Calculated properties

- MnBiSe2I (C2/m, no. 12): DFT-PBEsol (remark: not the ground state) max. atomic spin moment m_s 4.349 μ_B
- HfTeHI (R3m, no. 160), neutral iodine-on-tellurium antisite, 28-atom cell: HSE06+D3(BJ) calculated widest gap in the density of states around E_F 2.042 eV, calculated HOMO-LUMO energy gap ΔE_HL 0.000 eV
- BaAl2S2Se2 (Cccm, no. 66): DFT-PBEsol (remark: doubtful) electron band mass 0.62 m0
- MnGa2S2Se2 (P1, no. 1), neutral selenium-on-sulfur antisite (site 1 of 2), 35-atom cell: DFT-HSE06 calculated widest gap in the density of states around E_F 2.770 eV, calculated HOMO-LUMO energy gap ΔE_HL 2.770 eV, net spin magnetisation per cell 25 μ_B, max. atomic spin moment m_s 4.489 μ_B
- antiperovskite Ca3SnO (Pm-3m), Cl substituting for Sn, 1 in 7: DFT-r2SCAN length of lattice vector a 4.825 Å, mean distance between the dopant and its 12 nearest neighbours 3.494 Å, ΔV/V (per-atom volumes) 0.514 %
- KNaC2 (Pnma, no. 62), (010)-oriented surface, 8.2 Å film: SCAN+rVV10 conduction band minimum below the vacuum level 0.84 eV
- LaRuIn (P-62m), (10-10) surface, 12.9 Å film: r2SCAN+SOC electronic density of states near the Fermi level (within about 0.2 eV) 0.541 states/eV per atom
- Sr2Bi2O5 (P2_1/c, no. 14), neutral bismuth vacancy defect, 36-atom cell: Hartree-Fock calculated HOMO-LUMO energy gap ΔE_HL 8.746 eV